First-principles data

Task: estimate the r²SCAN result for DyCsS2 (space group P6_3/mmc, No. 194).
Answer: ρ_calc 5.15 g/cc and ΔE vs. competing phases -141 meV per atom

Task: estimate the r²SCAN result for Pd3Ca2Sb4 (space group I4/mmm, No. 139).
Answer: ρ_calc 6.96 g/cc, ΔE vs. competing phases 20 meV per atom, cohesion energy 3.72 eV/atom and total DOS at the Fermi energy 0.40 per eV per atom

Task: estimate the r²SCAN result for FeCo2Se4 (space group C2/m, No. 12).
Answer: ρ_calc 6.67 g/cc, ΔE vs. competing phases 64 meV per atom, cohesion energy 3.76 eV/atom and total DOS at the Fermi energy 0.27 per eV per atom

Task: estimate the r²SCAN result for SnIr2La2 (space group C2/c, No. 15).
Answer: ρ_calc 10.93 g/cc, ΔE vs. competing phases -12 meV per atom, cohesion energy 5.92 eV/atom and total DOS at the Fermi energy 0.57 per eV per atom

Q: What does r²SCAN give for BeGeAsP (space group Cc, No. 9)?
A: The ρ_calc is 4.19 g/cc, the ΔE vs. competing phases is 3 meV per atom and the cohesion energy is 3.77 eV/atom.

Q: What does r²SCAN+rVV10 give for L-Mg2NF?
A: The ρ_calc is 3.12 g/cc, the ΔE vs. competing phases is 1 meV per atom and the cohesion energy is 4.39 eV/atom.
Experiment gives it a density of 3.07 g/cm³ (tetragonal, X-ray density, powder X-ray diffraction).

Q: What does r²SCAN give for Ti4ON (space group P2/m, No. 10)?
A: The ρ_calc is 5.03 g/cc, the ΔE vs. competing phases is 16 meV per atom, the cohesion energy is 6.10 eV/atom and the total DOS at the Fermi energy is 0.45 per eV per atom.

Q: What does r²SCAN give for Al7Fe5Er (space group Imm2, No. 44)?
A: The ρ_calc is 5.64 g/cc, the ΔE vs. competing phases is -3 meV per atom and the total DOS at the Fermi energy is 0.37 per eV per atom.

Task: estimate the r²SCAN result for HfSiS (space group P4/nmm, No. 129).
Answer: ρ_calc 7.94 g/cc, ΔE vs. competing phases -74 meV per atom, cohesion energy 5.92 eV/atom and total DOS at the Fermi energy 0.12 per eV per atom

Task: estimate the r²SCAN+rVV10 result for BeCdTe2 (space group Pna2_1, No. 33).
Answer: ρ_calc 5.63 g/cc, ΔE vs. competing phases 18 meV per atom and cohesion energy 3.03 eV/atom

Task: estimate the r²SCAN+U result for potassium hexafluoromolybdate(III) (space group Fm-3m, No. 225).
Answer: ρ_calc 2.96 g/cc and ΔE vs. competing phases 55 meV per atom
Experimentally, it has a density of 3.23 g/cm³ ((NH4)3FeF6 type).

Q: What does r²SCAN give for ordered Mg0.75Cd0.25S (space group P-43m, No. 215)?
A: The ρ_calc is 2.79 g/cc, the ΔE vs. competing phases is 24 meV per atom and the cohesion energy is 3.69 eV/atom.

Q: What does r²SCAN give for Al2GaN3 (space group Cmc2_1, No. 36)?
A: The ρ_calc is 4.28 g/cc, the ΔE vs. competing phases is 2 meV per atom and the cohesion energy is 5.37 eV/atom.

Task: estimate the r²SCAN result for Zn5Nd6 (space group I4/mmm, No. 139).
Answer: ρ_calc 6.99 g/cc, ΔE vs. competing phases 1 meV per atom and total DOS at the Fermi energy 0.94 per eV per atom

Q: What does r²SCAN give for CoMg3Sc4 (space group P4/mmm, No. 123)?
A: The ρ_calc is 3.01 g/cc, the ΔE vs. competing phases is 14 meV per atom, the cohesion energy is 3.37 eV/atom and the total DOS at the Fermi energy is 0.57 per eV per atom.

Task: estimate the r²SCAN+rVV10 result for AgMgF3 (space group R-3c).
Answer: ρ_calc 5.35 g/cc, ΔE vs. competing phases -10 meV per atom and cohesion energy 4.33 eV/atom

Task: estimate the r²SCAN result for IrBa2O4 (space group I4/mmm, No. 139).
Answer: ρ_calc 8.19 g/cc, ΔE vs. competing phases 14 meV per atom, cohesion energy 5.35 eV/atom and total DOS at the Fermi energy 0.38 per eV per atom

Task: estimate the r²SCAN+rVV10 result for Zn2TeS (space group P-4m2).
Answer: ρ_calc 5.13 g/cc, ΔE vs. competing phases 66 meV per atom and cohesion energy 2.92 eV/atom

Task: estimate the r²SCAN+rVV10 result for PbCu2HgTe2S2 (space group C2).
Answer: ρ_calc 6.84 g/cc, ΔE vs. competing phases 117 meV per atom, cohesion energy 3.10 eV/atom and total DOS at the Fermi energy 0.21 per eV per atom

Q: What does r²SCAN give for Al2Ag5Mg (space group Fmm2, No. 42)?
A: The ρ_calc is 7.62 g/cc, the ΔE vs. competing phases is 32 meV per atom and the total DOS at the Fermi energy is 0.26 per eV per atom.

Task: estimate the r²SCAN+rVV10 result for Cu2BaSiS4 (space group I222, No. 23).
Answer: ρ_calc 4.02 g/cc, ΔE vs. competing phases 48 meV per atom and cohesion energy 4.51 eV/atom

Q: What does r²SCAN give for yttrium carbodiimide (space group R-3c, No. 167)?
A: The ρ_calc is 2.77 g/cc, the ΔE vs. competing phases is 6 meV per atom and the cohesion energy is 6.36 eV/atom.

Task: estimate the rev-vdW-DF2 result for Pm2SCl2 (space group R-3m, No. 166).
Answer: ρ_calc 5.09 g/cc, ΔE vs. competing phases -20 meV per atom and total DOS at the Fermi energy 0.34 per eV per atom

Task: estimate the r²SCAN result for Nb3As (space group Pm-3n, No. 223).
Answer: ρ_calc 8.72 g/cc, ΔE vs. competing phases 79 meV per atom, cohesion energy 5.95 eV/atom and total DOS at the Fermi energy 0.36 per eV per atom

Q: What does GGA-PBEsol give for YPd2Si2 (space group I4/mmm)?
A: The ρ_calc is 7.15 g/cc, the ΔE vs. competing phases is -65 meV per atom and the total DOS at the Fermi energy is 0.47 per eV per atom.

Q: What does r²SCAN give for K3BaNb4O12 (space group Im-3m)?
A: The ρ_calc is 5.21 g/cc, the ΔE vs. competing phases is 0 meV per atom, the cohesion energy is 6.10 eV/atom and the total DOS at the Fermi energy is 0.15 per eV per atom.

Task: estimate the r²SCAN result for ZnNa2GeO4 (space group P2/m, No. 10).
Answer: ρ_calc 4.98 g/cc, ΔE vs. competing phases 88 meV per atom and cohesion energy 4.16 eV/atom

Q: What does r²SCAN give for LuBiS3 (space group R3c)?
A: The ρ_calc is 6.22 g/cc and the cohesion energy is 4.42 eV/atom.

Q: What does r²SCAN give for NiRh2 (space group Pnma)?
A: The ρ_calc is 11.34 g/cc, the ΔE vs. competing phases is 37 meV per atom, the cohesion energy is 5.14 eV/atom and the total DOS at the Fermi energy is 1.15 per eV per atom.

Q: What does r²SCAN give for LiSc4Al3 (space group R-3m)?
A: The ρ_calc is 2.84 g/cc, the ΔE vs. competing phases is 16 meV per atom, the cohesion energy is 3.92 eV/atom and the total DOS at the Fermi energy is 0.62 per eV per atom.

Task: estimate the r²SCAN result for Au5Sc4Ca (space group P4/mmm, No. 123).
Answer: ρ_calc 9.94 g/cc, ΔE vs. competing phases 8 meV per atom, cohesion energy 4.38 eV/atom and total DOS at the Fermi energy 0.56 per eV per atom

Q: What does r²SCAN give for PdZrF6 (space group R-3)?
A: The ρ_calc is 4.20 g/cc, the ΔE vs. competing phases is 40 meV per atom and the cohesion energy is 4.90 eV/atom.